| Compound | Functional | Remark | RA product [fΩ m²] | ⟨R⟩ for electrons impinging from the (55$\bar{7}$) grain [%] | ⟨R⟩ for electrons impinging from the ($\bar{1}$$\bar{1}$3) grain [%] | Landauer conductance per unit area [×10¹⁵ S/m²] |
|---|---|---|---|---|---|---|
| CSL Σ=3 asymmetric tilt boundary in fcc Ir, with (55$\bar{7}$) of one grain facing ($\bar{1}$$\bar{1}$3) of the other and a common [1$\bar{1}$0] tilt axis | LAK + Landauer transport | the same calculation in r2SCAN missed its lab check | 0.527 | 49.2 | 52.0 | 0.9599 |